DFT results

Y2NO (R-3m), Cl substituting for N, 1 in 7 / HSE06 / D(E) averaged from about 0.4 eV below to about 0.4 eV above EF: 0.216 states/eV per atom
Zr₂Zn₃ intermetallic (P4/mbm), (100)-oriented surface, film 9.7 angstroms in thickness / HSE06 (remark: doubtful: it includes the strain energy of another functional's geometry) / E_surf: 1.84 J m⁻²
ZrPtNi4 (F-43m), neutral N interstitial, 24-atom cell / LDA / D(E) averaged from about 0.4 eV below to about 0.4 eV above EF: 1.007 states/eV per atom
RuCu₃Al₈ intermetallic (Pm3̄m), Li at the Cu position (Li_Cu), 1 of 6 replaced / HSE06 / D(E) averaged from about 0.4 eV below to about 0.4 eV above EF: 0.347 states/eV per atom
Ca₂SeTe (P4/mmm), As at the Se position (As_Se), 10% As-doped / PBEsol (remark: doubtful) / net spin magnetisation per cell: 0.250 Bohr magnetons
Na₅HCl₄ (C2/m) / SevenNet-0+D3(BJ) (machine-learned potential) / Debye temperature from elastic constants: 331.4 K
GeSe₂ (I4̄2d), Mo at the Ge position (Mo_Ge), 1 of 10 replaced / MACE-MPA-0 (machine-learned potential) / energy of substitution: 0.15 eV
tantalum cobalt silicide Ta₄CoSi (P4/mcc), neutral He at an interstitial site (Heᵢ), 24-atom simulation cell, with respect to the elemental phases / r2SCAN / energy of formation: 3.92 eV